ZnO (I4cm), (110) surface, 4.5 Å film; PBEsol; theoretical VBM–CBM gap: 1.31 eV; vs expt.: bulk ZnO (phase not stated): band gap 3.2 eV (probably optical gap)
CsTl3K4S4 (Pm); PBEsol; hole effective mass mh* harmonically averaged over directions: 1.565 m_0; median optical transition energy: 4.139 eV